Computed values

A surface Cu atom (bonded to 9 Cu, and to N of the adsorbate; 0.2 Å above the adsorbate-free surface's top heavy atom) beside intact adsorbed NMe3 on bare Cu(111) (coverage 1.14 per nm²) was studied in PBEsol ΔSCF on r2SCAN+rVV10 geometries (remark: its lab check passed, but had no case like this), where its BE(Cu 2p3/2) relative to the Fermi edge with single-line experimental calibration equals 932.43 eV and its Cu 2p3/2 binding energy shift relative to the substrate peak equals -0.38 eV.